DFT results

| Compound | Symmetry | Case | Method | Result | experiment |
|---|---|---|---|---|---|
| Sn2STe | P4/mmm | on the lattice of Pb2STe | PBE | avg. NN distance r<sub>NN</sub> 3.157 Å; mean distance between the tin site and the 6 closest atoms 3.162 Å | - |
| LaFeO<sub>3</sub> | R-3c | under an applied pressure of 3 GPa | PBEsol | spin polarisation of the electronic states near the Fermi level -60.37 %; highest spin magnetic moment among all atomic sites 2.477 μB | LaFeO3 (Pnma) at ambient pressure: ordered moment 4.6 μB (for Fe) |